perovskite BaZrO₃ supercell of 8 formula units with 2 Ba replaced by Bi and another 1 Ba removed, lowest arrangement found, stress-free, space group P4mm, pseudocubic axes a ≤ b ≤ c / PBEsol on r²SCAN+rVV10 geometries (remark: not checked against measurements) / mean Born effective charge Z*_aa of Zr: 5.59 e / site-averaged b-axis Born effective charge of zirconium: 5.59 e / average dynamical effective charge of zirconium in the c direction: 6.22 e / mean Born effective charge Z*_aa of O: -2.82 e / site-averaged b-axis Born effective charge of oxygen: -2.82 e / average dynamical effective charge of oxygen in the c direction: -2.85 e